Simulation summary

interstitial hydrogen in amorphous tin zinc oxide (Sn:Zn = 1:2), q = -1, hydroxyl site: O coordinated by Zn (1.89 Å), Zn (1.99 Å), next O 1.75 Å away from H by r2SCAN (remark: a learned potential made the glass; this method's wavenumbers just missed their lab check) → harmonic O-H stretch wavenumber 3447 cm-1, O-H bond length 0.977 Å, Bader charge of H 0.62 e
interstitial hydrogen in amorphous gallium tin oxide (Ga:Sn = 1:1), +1 charge state, OH with O bonded to Sn×3 (2.13/2.23/2.46 Å), d(H···O) = 1.87 Å to the next O by r2SCAN (remark: a learned potential made the glass; this method's wavenumbers just missed their lab check) → harmonic O-H stretch wavenumber 3396 cm-1, O-H bond length 0.983 Å, Bader charge of H 0.61 e
interstitial hydrogen in amorphous indium silicon oxide (In:Si = 14:1), +1 charge state, OH with O bonded to In×3 (2.22/2.28/2.44 Å), d(H···O) = 1.82 Å to the next O by r2SCAN (remark: a learned potential made the glass; this method's wavenumbers just missed their lab check) → harmonic O-H stretch wavenumber 3306 cm-1, O-H bond length 0.986 Å, Bader charge of H 0.61 e
interstitial H in amorphous In-Si-Zn oxide (In:Si:Zn = 3:1:2), charge +1, as a hydroxyl whose O is bonded to In at 2.10 Å, In at 2.36 Å, In at 2.40 Å, with the next O 1.79 Å from H by r2SCAN (remark: a learned potential made the glass; this method's wavenumbers just missed their lab check) → harmonic O-H stretch wavenumber 3484 cm-1, O-H bond length 0.978 Å, Bader charge of H 0.63 e
interstitial hydrogen in amorphous indium aluminum zinc oxide (In:Al:Zn = 3:1:2), q = -1, hydroxyl site: O coordinated by In (2.13 Å), In (2.14 Å), next O 1.72 Å away from H by r2SCAN (remark: a learned potential made the glass; this method's wavenumbers just missed their lab check) → harmonic O-H stretch wavenumber 3245 cm-1, O-H bond length 0.986 Å, Bader charge of H 0.61 e
interstitial hydrogen in amorphous indium tungsten oxide (In:W = 14:1), q = +1, hydroxyl site: O coordinated by In (2.13 Å), In (2.20 Å), next O 1.96 Å away from H by r2SCAN (remark: a learned potential made the glass; this method's wavenumbers just missed their lab check) → harmonic O-H stretch wavenumber 3484 cm-1, O-H bond length 0.979 Å, Bader charge of H 0.59 e
interstitial H in amorphous In-Mg-Zn oxide (In:Mg:Zn = 3:1:2), charge -1, as a hydroxyl whose O is bonded to Zn at 2.06 Å, In at 2.19 Å, In at 2.20 Å, with the next O 1.5 Å from H by r2SCAN (remark: a learned potential made the glass; this method's wavenumbers just missed their lab check) → harmonic O-H stretch wavenumber 2457 cm-1, O-H bond length 1.029 Å, Bader charge of H 0.62 e
interstitial H in amorphous In-Ta oxide (In:Ta = 5:1), charge -1, as a hydroxyl whose O is bonded to In at 2.07 Å, In at 2.28 Å, In at 2.35 Å, with the next O 1.47 Å from H by r2SCAN (remark: a learned potential made the glass; this method's wavenumbers just missed their lab check) → harmonic O-H stretch wavenumber 2496 cm-1, O-H bond length 1.027 Å, Bader charge of H 0.62 e
interstitial hydrogen in amorphous indium hafnium oxide (In:Hf = 5:1), +1 charge state, OH with O bonded to In×3 (2.14/2.18/2.59 Å), d(H···O) = 1.44 Å to the next O by r2SCAN (remark: a learned potential made the glass; this method's wavenumbers just missed their lab check) → harmonic O-H stretch wavenumber 2414 cm-1, O-H bond length 1.031 Å, Bader charge of H 0.62 e
V_O–H complex near the a-HfO₂/a-InGaZnO₄ interface, d_int = 1.1 Å (in a-HfO₂, from interface #1) by r2SCAN (remark: one site in one model; the passivant doesn't stay bonded at the defect; this method missed its lab check) → harmonic O-H stretch wavenumber (charge state +3) 2568 cm-1, harmonic O-D stretch wavenumber (charge state +3) 1870 cm-1
interstitial hydrogen in amorphous indium magnesium oxide (In:Mg = 5:1), charge state -1, hydroxyl group, O–In bonds 2.15 and 2.47 Å, O–Mg bond 2.39 Å, nearest H···O contact 2.5 Å by r2SCAN (remark: a learned potential made the glass; this method's wavenumbers just missed their lab check) → harmonic O-H stretch wavenumber 3753 cm-1, O-H bond length 0.965 Å, Bader charge of H 0.54 e